Calculated properties

formula  symmetry  system  theory  remark  result
unsupported (001) nanosheet comprising 6 cationic layers of orthorhombic Pca21-ZrO2  -  polarization along c, 1×2 surface cell, positive and negative polar surfaces bearing 2 OH⁻ and 2 H⁺ respectively, Mg-doped (1 on Zr sites, with 1 O vacancy, per 53 Å² cell), dopants in the surface cation layer on the negative side  r2SCAN+rVV10  not checked against measurements  solution energy (taking up rock-salt MgO and giving off monoclinic ZrO2) -0.042 eV per Mg
exchange reaction AlH(C2H5)(CH3)(g) + Zn(C2H5)2(g) → AlH(C2H5)2(g) + Zn(C2H5)(CH3)(g)  -  -  collision-limit rate theory on ωB97M-V//ωB97X-D3(BJ)  not checked against measurements; no saddle was found, and the real rate may be far lower  log10 of an upper bound on the reaction probability per collision (100 °C, high-pressure limit) -0.3; log10 of an upper bound on the reaction probability per collision (200 °C, high-pressure limit) -0.3; log10 of an upper bound on the reaction probability per collision (300 °C, high-pressure limit) -0.3; log10 of an upper bound on the reaction probability per collision (400 °C, high-pressure limit) -0.3
amorphous In-Ga oxide (In:Ga = 1:5)  -  O atom (neighbours Ga at 1.87 Å (which has 5 O), Ga at 1.96 Å (5 O), Ga at 1.99 Å (5 O)), defect-free, quenched sample 4, 1 eV broadening, energy scale calibrated to ZnO's measured peak  r2SCAN with half a core hole  such values missed their lab check; a learned potential made the glass  onset of the O K-edge absorption (where the cross-section reaches 0.25 Mb) 532.30 eV; centroid of the O K-edge absorption (over 528 to 548 eV) 539.38 eV; peak energy of the O K-edge absorption (1st of 3 peaks) 534.6 eV; peak energy of the O K-edge absorption (2nd of 3 peaks) 540.8 eV; peak energy of the O K-edge absorption (3rd of 3 peaks) 547.0 eV
an O vacancy near the interface of SiO2 on GaN(1-100)  -  0.7 Å into the amorphous SiO2 from interface 1, total charge 0, reaction: the O vacancy + H2 → 2 H on its cations  HISS  one path at one site in one model; an end point may not be fully relaxed; the end differs between HSE06 and r2SCAN; not checked against measurements  reverse barrier 1.19 eV
reaction Rh(CH2CHCHCH2)(Cp)* → Rh(Cp)* + CH2CHCHCH2* on Rh(211) precovered with 1.7 (Cp) per nm²  -  A = 1.78 nm²  rev-vdW-DF2  this method missed its lab check on clean surfaces' barriers; the layer rearranges into a higher form than its reference, and a lower one may exist; the search may have missed a lower arrangement of the layer  activation barrier from the adsorbed reactant 0.31 eV; energy of the transition state relative to the gas-phase reactant -2.42 eV; energy of the transition state less that on the clean surface, both relative to the gas 1.34 eV
aqueous cleavage of the Si-H bond of SiH(CH3)2-H (a cluster model of hydrogen-rich SiC or SiCO) by F⁻  -  explicit solvation by 3 further H2O, 1 mol dm⁻³ etchant, by an associative mechanism  ωB97M-V/C-PCM//B3LYP-D4  this method missed its lab check; in ωB97M-V/SMD it lies below a neighboring minimum, so is no barrier from that side  Gibbs energy of the second transition state relative to the separated reactants (Si-H breaks, 25 °C) 97.2 kJ/mol
AuAl2  Fm-3m  dissolved Rh, rich limits set by the pure elements or spontaneous vacancies, ignoring other compounds  RPBE on r2SCAN geometries  the same calculation in r2SCAN missed its lab check  equilibrium activation energy of diffusion by Al vacancies, from its most stable site (Au-rich) 2.79 eV; equilibrium activation energy of diffusion by Al vacancies, from its most stable site (Al-rich) 5.30 eV
cubic Y2O3  Ia-3  Ge on Y's site next to Zr on Y's site, charge +1, spin 1/2, on the Y site with 6 O at a mean 2.28 Å and the Y site with 6 O at a mean 2.28 Å, about C1 symmetry, nucleus: O with 1 Ge at 1.85 Å and 3 Y at 2.34 to 2.52 Å, 1.85 Å from the atom with the most spin  r2SCAN on HSE06 geometries  this charge is never the stable one; in a test radical the isotropic part was over 25% off the all-electron value  isotropic ¹⁷O hyperfine coupling a -50.6 MHz; axial ¹⁷O hyperfine coupling b (A∥ = a + 2b) -13.0 MHz
clean β-Ga2O3(010) slab  -  Hf atom (bonded to 3 N and C, and to 2 O of the surface) of intact adsorbed HfCp(NMe2)3, 0.73 nm⁻² coverage  r2SCAN+rVV10  the surface is metastable, as it has a lower form; partly dissociated, with a bond stretched by over 18%; a bond of the surface opens  shortest bond length Hf-N 2.20 Å; longest bond length Hf-N 2.51 Å; bond length Hf-C 2.41 Å; shortest bond length Hf-O (to the surface) 2.02 Å; longest bond length Hf-O (to the surface) 2.09 Å; height above the adsorbate-free surface's top heavy atom 1.6 Å
hexagonal La2O3  P-3m1  F on O's site next to Hf on La's site, charge -1, spin 1/2, on the O site with 6 La at a mean 2.73 Å, about C1 symmetry, nucleus: F with 5 La at 2.59 to 2.95 Å and 2 O at 2.92 to 2.97 Å, part of the defect, 2.76 Å from the atom with the most spin  hybrid DFT (HSE06)  the cell is far too small for this state; in a test radical the isotropic part was over 25% off the all-electron value  isotropic ¹⁹F hyperfine coupling a 6.51 MHz; axial ¹⁹F hyperfine coupling b (A∥ = a + 2b) 0.65 MHz
F occupying the oxygen site in amorphous 2:1:2 In-Ga-Zn oxide  -  first shell of the O site before the defect is introduced: Ga at 1.80 Å, Zn at 1.96 Å, In at 2.10 Å  hybrid DFT (HSE06)  a learned potential made the glass; not checked against measurements; one site in one model  Fermi level, counted upwards from the conduction band minimum, at which the ion takes two electrons and parts into a neutral O vacancy and a distant ion (charge +1) 0.28 eV
HfZrO4  Pc  Al on Zr's site next to Al on Zr's site, polar orthorhombic phase, Hf and Zr in alternate (001) planes, charge -1, spin 1/2, about C1 symmetry, nucleus: Al with 6 O at 1.87 to 2.04 Å, part of the defect, 1.87 Å from the atom with the most spin  r2SCAN on HSE06 geometries  this charge is never the stable one  quadrupole coupling eQVzz/h of ²⁷Al -5.41 MHz; net spin on the atom (in its Voronoi cell) -0.009 electrons
Co(0001) surface, no adsorbates or surface termination groups  -  reaction F* + H* → HF (ligand's removal by adsorbed hydrogen; following HF → F* + H*), surface supercell of 0.84 nm²  transition-state theory on RPBE//r2SCAN+rVV10  not checked against measurements  log10 of the rate constant of crossing the barrier in s⁻¹ (100 °C) -0.3; log10 of the rate constant of crossing the barrier in s⁻¹ (200 °C) 2.8; log10 of the rate constant of crossing the barrier in s⁻¹ (300 °C) 4.8; log10 of the rate constant of crossing the barrier in s⁻¹ (400 °C) 6.2
low-density a-InGaZnO4 (4.75 g/cm³) with interstitial H  -  168-atom supercell, sample 1  HSE06 + transition-state theory with r2SCAN prefactors  a learned potential made the glass; the activation energy is too high, to judge by measurements  log10 of the defect's diffusivity in cm²/s (charge +1, at 100 °C) -15.7
MgZnO2  Pmc2_1  Cl on the O site (Cl_O), ordered alloy structure, 2a position with a local environment of 2 Mg and 2 Zn, site–neighbour distances averaging 1.98 Å  hybrid DFT (HSE06)  a further charge may be stable; this method missed its lab check  highest stable charge 1 e; lowest stable charge 0.00 e
amorphous SiO2 with a surface OH density of 4.1 nm⁻²  -  band of the O-H stretch of OH bonded to Si (2 modes per cell) at the reacting site before the step O-H* + SiMe3(NC4H8) → O-SiMe2(NC4H8)* + CH4, simulation cell of 1.5 nm²  DFT (PBEsol)  one small patch, and a learned potential made the glass  mean length of the stretching bonds 0.970 Å
reaction Ru(Me-amd)2(CO)2* → Ru(Me-amd)(CO)2* + Me-amd* on Ru(10-15) precovered with 5.9 Al per nm²  -  1.69 nm² cell, Me-amd: N,N'-dimethylacetamidinate  harmonic transition-state theory on optB88-vdW//rev-vdW-DF2  the same calculation in rev-vdW-DF2 missed its lab check on clean surfaces' barriers; DFT didn't follow the whole path; may be too fast, as any rise to the separated fragments isn't counted  log10 of the forward rate constant in s⁻¹ (200 °C) 12.7; log10 of the forward rate constant in s⁻¹ (300 °C) 12.8; log10 of the forward rate constant in s⁻¹ (400 °C) 12.8; log10 of the reaction probability per collision from the gas (300 °C) 0.0
gaseous MoCl5(SMe)  -  name: pentachloro(methanethiolato)molybdenum  G0W0@ωB97X-D3(BJ)//ωB97X-D3(BJ)  not checked against measurements; spin-contaminated  binding energy of occupied level 13 (counted from the highest, with levels of like energy grouped) 14.0 eV; binding energy of occupied level 14 (counted from the highest, with levels of like energy grouped) 14.2 eV; binding energy of occupied level 15 (counted from the highest, with levels of like energy grouped) 14.7 eV; binding energy of occupied level 16 (counted from the highest, with levels of like energy grouped) 14.8 eV; binding energy of occupied level 17 (counted from the highest, with levels of like energy grouped) 15.8 eV; binding energy of occupied level 18 (counted from the highest, with levels of like energy grouped) 16.2 eV
fluorinated monoclinic HfO2(-111), with 18.3 F per nm²  -  ligand transfer F* + SiFCl3 → Cl* + SiF2Cl2, which hands Cl to a top Hf atom (originally bonded to 5 F and 3 O), 1.31 nm² cell  transition-state theory on ωB97M-V//r2SCAN+rVV10  r2SCAN+rVV10 missed its lab check on barriers; the barrier may be largely the molecule's release from another site; the products lie above the transition state; the starting site has a lower form; the surface is metastable, as it has a lower form  log10 of the rate of crossing the barrier in s⁻¹ (from the gas at 1 Torr, per free site, 150 °C) -6.9; log10 of the rate of crossing the barrier in s⁻¹ (from the gas at 1 Torr, per free site, 250 °C) -5.6; log10 of the rate of crossing the barrier in s⁻¹ (from the gas at 1 Torr, per free site, 350 °C) -4.7; log10 of the rate constant of crossing the barrier in s⁻¹ (from the adsorbed state, 150 °C) -1.9; log10 of the rate constant of crossing the barrier in s⁻¹ (from the adsorbed state, 250 °C) 0.7; log10 of the rate constant of crossing the barrier in s⁻¹ (from the adsorbed state, 350 °C) 2.4
NaCl-type AlN with 4.17% Ga and 4.17% La substitution on the cation sublattice  -  no applied stress, one SQS realization with cell contents Al44Ga2La2N48  DFT (PBEsol)  the same calculation in r2SCAN+rVV10 missed its lab check  energy relative to the wurtzite phase 334.2 meV per formula unit
ZnTe  F-43m  interstitial H, charge -1, no free-carrier scattering, 1e20 defects/cm³  PBEsol (partly with r2SCAN force constants) + T-matrix and Boltzmann transport  the same calculation in r2SCAN missed its lab check on dopants that give free carriers; the defect's scattering is probably a little low; rough, as an atom is too loosely held to be harmonic  mean phonon-defect scattering rate (0.5 THz) 1.5 ns⁻¹; mean phonon-defect scattering rate (1 THz) 9.1 ns⁻¹; mean phonon-defect scattering rate (1.5 THz) 52 ns⁻¹; mean phonon-defect scattering rate (2 THz) 59 ns⁻¹
tetragonal SrTiO3(001) in a reconstructed, hydroxylated SrO-terminated form with OH shared between two Sr and lattice OH, after Br substitution of 0.8 OH nm⁻²  -  cell area 1.21 nm²  r2SCAN+rVV10  -  mean Bader charge before the modification (surface Sr bonded to 1 Br of the added atoms) 1.63 e; mean Bader charge after the modification (surface Sr bonded to 1 Br of the added atoms) 1.62 e; mean length of the intact back bonds to O before the modification (surface Sr bonded to 1 Br of the added atoms) 2.613 Å; mean length of the intact back bonds to O after the modification (surface Sr bonded to 1 Br of the added atoms) 2.594 Å
InAl3As4  P-43m  Si on the As site (Si_As), ordered phase of the alloy  DFT (r2SCAN)  -  unpaired electrons (charge 0) 1; unpaired electrons (charge -1) 0.0
ligand dissociation step Al(N(CH3)2)F_ads → AlF_ads + N(CH3)2_ads on the Al-terminated Ni2Al3(10-11) slab  -  -  r2SCAN+rVV10//rev-vdW-DF2  this method puts whole depositions too far uphill  reaction energy (each species adsorbed separately) -0.11 eV
bond scission in AlH(CH3)2* yielding Al(CH3)2* + H* on Al-terminated RuAl(100) after adsorption of an additional 14.9 Al atoms nm⁻²  -  A = 1.07 nm²  rev-vdW-DF2  this method puts whole depositions too far uphill; the layer is metastable  reaction energy (each species adsorbed separately) 0.12 eV
Zr(N(CH3)2)4·N2H4 reactant complex preceding gas-phase protolysis to Zr(N(CH3)2)3(NH2NH) + HN(CH3)2  -  singlet spin state  r2SCAN-D4//ωB97X-D3(BJ)  not checked against measurements  enthalpy at 298 K relative to the separated reactants -50.9 kJ/mol
atomic bromine (one atom) on freestanding 1L 1H-MoS2 with one vacancy in the top S sublayer  -  -  transition-state theory on rev-vdW-DF2 on r2SCAN+rVV10 geometries  not checked against measurements; bonds of the sheet break open; the atom probably desorbs more easily than it passes; rough, by a factor of ten or more; no tunnelling  log10 of the rate of crossing the barrier through the sheet in s⁻¹ (from where it lands from above, 25 °C) -118.7; log10 of the rate of crossing the barrier through the sheet in s⁻¹ (from where it lands from above, 400 °C) -45.8
MgO  -  Pt on the Mg site (Pt_Mg), charge -2, atom: Mg with 4 O at 1.98 to 2.17 Å and 1 Pt at 2.34 Å, 2.3 Å from the defect  PBEsol ΔSCF on r2SCAN geometries  such values missed their lab check, which had only other elements; the frozen core may make Mg's shifts 10 to 20% too large  core-level Mg 2p binding-energy shift (relative to the perfect crystal) -1.22 eV
MgZnSe2  P-4m2  Y on the Mg site (Y_Mg), ordered phase of the alloy  hybrid DFT (HSE06)  this method missed its lab check  highest stable charge 1 e; lowest stable charge 0.00 e
a Ga vacancy near the interface of Al2O3 on GaN(0001)  -  3.4 Å into the GaN from interface 1, the Ga face, (0001), of GaN against Al2O3  hybrid DFT (HSE06)  one site in one model; the defect moves or rebonds away from this site; includes a wider rearrangement of the stack; this method missed its lab check  transition level above valence band of GaN (+4/+3) 0.38 eV; transition level above valence band of GaN (+3/+2) 1.36 eV; transition level above valence band of GaN (+2/-3) 1.88 eV
2H-WSe2  -  Mo on the W site adjacent to Cl on the Se site (Mo_W–Cl_Se), 2H polytype, at the measured lattice, charge +1, atom: Mo with 1 Cl at 2.47 Å and 5 Se at 2.52 to 2.53 Å, part of the defect  HSE06 ΔSCF on r2SCAN geometries  such values missed their lab check, which had only other elements  core-level Mo 3d binding-energy shift (relative to Mo on W's site at charge 0) 0.62 eV
W substituting for Cu at the coincidence interface of Al-terminated θ-CuAl2(001) with Ta-terminated WC-type TaN(0001)  -  substitutional on Cu (3.0 Å from the interface plane, one solute per 1.08 nm²), 3:15 commensurate cells, misorientation 15°, TaN strains 0.1% and -3.7%  DFT (r2SCAN)  not checked against measurements; an idealized interface, with no sites tried inside the TaN  segregation energy from a substitutional site in bulk CuAl2 (negative if bound) -0.02 eV